DFT results

When NaSn$_2$MoF$_8$ (P$\bar{1}$, triclinic) is calculated with r2SCAN+U, the magnetisation is 0.18 T.